1. non-crystalline In-Zn oxide of metal composition In:Zn = 1:5, Zn atom (bonded to 3 O and 1 H; to 4 O without the defect; 1.81 Å from the defect) at an O vacancy holding one H (charge -1; as H on metal; the missing O was bonded to 2 In and 2 Zn; nearest metals Zn at 1.8 Å, Zn at 2.0 Å, In at 2.3 Å, In at 2.7 Å and Zn at 3.4 Å): LAK on r2SCAN geometries (remark: such values missed their lab check; a learned potential made the glass; it may ionize in a larger cell; metals trap two of the electrons, and in HSE06 such forms are almost never as stable as charge +1) QCC C_Q for Zn-67 24.1 MHz
2. non-crystalline In-Zn oxide of metal composition In:Zn = 1:3, Zn atom (bonded to 4 O; 2.95 Å from the defect) at interstitial H (charge -1; as a hydroxyl; nearest metals In at 2.6 Å, Zn at 2.7 Å, In at 2.7 Å, Zn at 2.9 Å and Zn at 2.9 Å): HSE06 on r2SCAN geometries (remark: such values missed their lab check; a learned potential made the glass; it may ionize in a larger cell; metals trap two of the electrons, and in HSE06 such forms are almost never as stable as charge +1; includes a lasting rearrangement of the glass) QCC C_Q for Zn-67 -22.3 MHz
3. non-crystalline In-Zn oxide of metal composition In:Zn = 5:1, Zn atom (bonded to 5 O; 2.13 Å from the defect) at an O vacancy (charge +2; the missing O was bonded to 3 In and 1 Zn; nearest metals Zn at 2.1 Å, In at 2.4 Å, In at 2.5 Å, In at 2.6 Å and In at 3.1 Å): r2SCAN meta-GGA (remark: such values missed their lab check; a learned potential made the glass) QCC C_Q for Zn-67 -37.3 MHz, quadrupolar asymmetry parameter ηQ 0.59
4. amorphous In-Ga-Zn oxide (In:Ga:Zn = 2:1:3), Zn atom (bonded to 5 O; 3.43 Å from the defect) at an O vacancy holding one H (charge +1; as H on metal; the missing O was bonded to 1 In, 1 Ga and 2 Zn; nearest metals Zn at 1.8 Å, Zn at 1.9 Å, In at 2.2 Å, Ga at 2.3 Å and Zn at 3.4 Å): r2SCAN meta-GGA (remark: such values missed their lab check; a learned potential made the glass) QCC C_Q for Zn-67 25.6 MHz, quadrupolar asymmetry parameter ηQ 0.30
5. amorphous In-Ga-Zn-O (In:Ga:Zn = 5:1:6), Zn atom (neighbours O at 1.94, 1.99 and 2.14 Å; H at 1.58 Å; nearest metal Zn at 2.77 Å; 1.58 Å from the defect) at an O vacancy with one H 3.7 Å away (charge -1; as H on metal; the missing O was bonded to 2 In and 2 Zn; the metals nearest to the vacant site are Zn at 1.8 Å, In at 2.0 Å, Zn at 2.3 Å, In at 2.7 Å and In at 3.4 Å): LAK on r2SCAN geometries (remark: such values missed their lab check; a learned potential made the glass; it may ionize in a larger cell; metals trap two of the electrons, and in HSE06 such forms are almost never as stable as charge +1) QCC C_Q for Zn-67 24.5 MHz, quadrupolar asymmetry parameter ηQ 0.65
6. non-crystalline Ga-Zn oxide of metal composition Ga:Zn = 1:5, Zn atom (bonded to 4 O; 3.13 Å from the defect) at interstitial H (charge +1; as a hydroxyl; nearest metals Zn at 2.4 Å, Zn at 2.6 Å, Zn at 3.1 Å, Ga at 3.1 Å and Zn at 3.1 Å): r2SCAN meta-GGA (remark: such values missed their lab check; a learned potential made the glass) QCC C_Q for Zn-67 22.8 MHz, quadrupolar asymmetry parameter ηQ 0.79
7. non-crystalline In-Zn oxide of metal composition In:Zn = 1:2, Zn atom (bonded to 4 O; 3.08 Å from the defect) at an O vacancy (charge +2; the missing O was bonded to 2 In and 2 Zn; nearest metals Zn at 2.2 Å, Zn at 2.7 Å, In at 2.8 Å, In at 3.0 Å and Zn at 3.1 Å): r2SCAN meta-GGA (remark: such values missed their lab check; a learned potential made the glass) QCC C_Q for Zn-67 -17.0 MHz, quadrupolar asymmetry parameter ηQ 0.84
8. amorphous Ga-Zn oxide (Ga:Zn = 1:2), Zn atom (bonded to 4 O at 1.89 to 2.20 Å), defect-free, quenched sample 5: r2SCAN with semicore states (remark: such values missed their lab check; a learned potential made the glass) QCC C_Q for Zn-67 29.5 MHz
9. amorphous In-Ga-Zn-O (In:Ga:Zn = 5:1:3), Zn atom (bonded to 4 O at 1.93 to 2.03 Å), defect-free, melt-quenched sample 6: LAK on r2SCAN geometries (remark: such values missed their lab check; a learned potential made the glass) QCC C_Q for Zn-67 -13.7 MHz
10. amorphous In-Ga-Zn oxide (In:Ga:Zn = 1:1:2), Zn atom (bonded to 4 O at 1.87 to 2.01 Å), defect-free, quenched sample 7: r2SCAN with semicore states (remark: such values missed their lab check; a learned potential made the glass) QCC C_Q for Zn-67 -23.4 MHz
11. non-crystalline Ga-Zn oxide of metal composition Ga:Zn = 1:1, Zn atom (bonded to 4 O; 3.63 Å from the defect) at an O vacancy (charge +2; the missing O was bonded to 2 Ga and 1 Zn; nearest metals Ga at 1.9 Å, Zn at 2.0 Å, Ga at 2.7 Å, Ga at 3.3 Å and Zn at 3.4 Å): HSE06 on r2SCAN geometries (remark: such values missed their lab check; a learned potential made the glass) QCC C_Q for Zn-67 -22.3 MHz
12. non-crystalline Ga-Zn oxide of metal composition Ga:Zn = 5:1, Zn atom (bonded to 5 O; to 4 O without the defect; 3.92 Å from the defect) at interstitial H (charge -1; as H on metal; nearest metals Ga at 1.5 Å, Ga at 2.4 Å, Ga at 2.6 Å, Ga at 3.0 Å and Ga at 3.1 Å): HSE06 on r2SCAN geometries (remark: such values missed their lab check; a learned potential made the glass; usually not the lowest form at this charge; the sign means little, as η is near 1) QCC C_Q for Zn-67 -33.0 MHz
13. amorphous In-Ga-Zn-O (In:Ga:Zn = 1:3:2), Zn atom (bonded to 3 O; to 4 O without the defect; 1.89 Å from the defect) at an O vacancy (charge 0; the missing O was bonded to 2 Ga and 1 Zn; nearest metals Ga at 1.5 Å, Ga at 1.6 Å, Zn at 1.9 Å, Ga at 3.5 Å and Zn at 3.5 Å): LAK on r2SCAN geometries (remark: such values missed their lab check; a learned potential made the glass) QCC C_Q for Zn-67 27.5 MHz
14. amorphous In-Ga-Zn-O (In:Ga:Zn = 1:4:1), Zn atom (bonded to 4 O; 3.67 Å from the defect) at an O vacancy (charge +2; the missing O was bonded to 2 In and 1 Ga; nearest metals In at 2.3 Å, Ga at 2.7 Å, In at 2.8 Å, Ga at 3.1 Å and Ga at 3.3 Å): LAK on r2SCAN geometries (remark: such values missed their lab check; a learned potential made the glass) QCC C_Q for Zn-67 27.9 MHz
15. amorphous Ga-Zn oxide (Ga:Zn = 2:1), Zn atom (bonded to 5 O; to 6 O without the defect; 2.97 Å from the defect) at an O vacancy with one H 2.5 Å away (charge -1; as H on metal; the missing O was bonded to 2 Ga and 2 Zn; the metals nearest to the vacant site are Zn at 1.6 Å, Ga at 2.1 Å, Ga at 2.2 Å, Zn at 2.4 Å and Ga at 3.6 Å): HSE06 on r2SCAN geometries (remark: such values missed their lab check; a learned potential made the glass; metals trap two of the electrons) QCC C_Q for Zn-67 21.7 MHz
16. amorphous In-Ga-Zn oxide (In:Ga:Zn = 2:3:1), Zn atom (bonded to 5 O; 3.80 Å from the defect) at an O vacancy holding two H (charge 0; as two H on metals; the missing O was bonded to 1 In and 2 Ga; nearest metals Ga at 2.0 Å, In at 2.1 Å, Ga at 2.5 Å, In at 3.0 Å and Ga at 3.4 Å): r2SCAN meta-GGA (remark: such values missed their lab check; a learned potential made the glass) QCC C_Q for Zn-67 18.9 MHz, quadrupolar asymmetry parameter ηQ 0.32